Calculated properties

* reaction MoH2Cp2* → MoH2(cyclo[CCHCHCHCH])(Cp)* + H* on Mo(321) precovered with 10.8 O per nm², slab area 1.67 × 10⁻¹⁴ cm² per cell: RPBE//rev-vdW-DF2 (remark: an adsorbate's ring lies on the surface, and has nearly left its metal; an adsorbed state may be short-lived; it may split as it lands; the barrier may be too low, as DFT didn't follow the whole path; the path may rise further; only an estimate, as no saddle converged; the reactant is unbound in this method, so this means little) activation barrier relative to the adsorbed reactant 0.29 eV
* reaction Ir(EtCp)(chd)* → Ir(chd)* + (EtCp)* on Ir(211) precovered with 7.7 O per nm², 1.82 nm² cell, chd: 1,3-cyclohexadiene: RPBE//rev-vdW-DF2 (remark: an adsorbate's ring lies on the surface, and has nearly left its metal; the barrier may be too high, as the path starts above the reactants' lowest state; the reactant is unbound in this method, so this means little) activation barrier relative to the adsorbed reactant 0.18 eV